We ran r2SCAN+U on the ZnFeRhO4(103) surface in Imma (remark: may be polar) and found that its E_surf is 1.58 J/m^2. We ran DFT-r2SCAN on Tm2Rh3In in P-3m1 (remark: 4f moments left out) and found that its net spin moment is 0.00 μ_B/atom. When TiVO4 in C2221 is calculated with r2SCAN+U, the V/N is 11.2 Å3/atom. When the BaPt2S3(201) surface in P41212 is calculated with DFT-r2SCAN (remark: may be polar), the E_surf is 0.91 J/m^2.